Compound  Case  Theory  Remark  E_a,rev (from separately adsorbed products) [eV]
dissociation of adsorbed SiCH3 into adsorbed CH3 and Si on C-precovered Mo(110) (12.5 C atoms per nm²)  1.12 nm² of surface per periodic cell  rev-vdW-DF2  this method missed its lab check on clean surfaces' barriers; the surface itself rearranges; the layer rearranges into a lower form than its reference; an adsorbed state may be short-lived; the layer has a lower arrangement that the search missed; the barrier may be too high, as the path starts above the reactants' lowest state; counts from the reactant's rearranged layer; the top may be too high, as its layer is in a higher form than the reactant's; may include a further rebuilding of the surface; the barrier may be too low, as DFT didn't follow the whole path  2.13